Computed values

Compound, Symmetry, Case, Method, Peak τ-scaled power factor σS²/τ at 300 K [×10¹⁰ W/(m K² s)], Peak τ-scaled power factor σS²/τ at 600 K [×10¹⁰ W/(m K² s)], Peak τ-scaled power factor σS²/τ at 900 K [×10¹⁰ W/(m K² s)]
HgIn4P4S, R3m, conduction-band electrons, r2SCAN+SOC, 1.1, 2.9, 5.2